According to rev-vdW-DF2, Ir(CH2CHCH2)2(CH2CHCH) adsorbed on the Ir(111) surface has a d_min(Ir_ads-Ir_surf) of 2.58 Å, a minimum adsorbate–surface C–Ir distance of 2.07 Å, a longest intra-adsorbate Ir-C bond length of 2.20 Å and a max. C-C bond length (adsorbate) of 1.49 Å.